HSE06 gives W on Hf's site in HfO2 in Pca21 (charge +1, spin 1/2, about C1 symmetry, nucleus: Hf with 7 O at 2.03 to 2.30 Å, 3.93 Å from the atom with the most spin) (remark: hardly checked against measurements for such a metal; the electron may be partly the host's own; the isotropic part lacks core polarization) a ¹⁷⁷Hf HFC principal value A<sub>ii</sub> (lowest in magnitude) of 5.01 MHz, an intermediate-magnitude principal value of the ¹⁷⁷Hf hyperfine tensor of 5.11 MHz and a ¹⁷⁷Hf principal hyperfine coupling constant (largest in magnitude) of 6.75 MHz.